{"formula": "ordered Ta0.25Nb0.75NiGa", "sg": "P-43m, #215", "xc": "rSCAN", "remark": "doubtful: it includes the strain energy of another functional's geometry", "formation energy referenced to the F-43m phases of TaNiGa and NbNiGa [meV/atom]": -0.206}